## TlCsF2 in P4/mmm
mBJ results
directionally averaged hole effective mass (harmonic mean): 0.863 mₑ